Simulation summary

1. InGa5N4 (C2/m): r²SCAN calculated bandgap 0.0 eV
2. BaZnTi2N4 (R-3m): r²SCAN calculated bandgap 0.0 eV
3. orthorhombic Hf3Ta2Ga2Si (Cmcm, #63): r²SCAN calculated bandgap 0.0 eV
4. SrNi4Si (P3): r²SCAN calculated bandgap 0.0 eV
5. monoclinic K2Ba2SCl4 (P21/m, #11): r²SCAN calculated bandgap 2.6 eV
6. tetragonal Be5SiP2 (I-4m2, #119): r2SCAN+rVV10 calculated bandgap 0.2 eV
7. orthorhombic Ca2SnSiTe6 (Pnma, #62): r²SCAN calculated bandgap 0.3 eV
8. triclinic CoGaGeO5 (P-1, #2): r2SCAN+U calculated bandgap 2.6 eV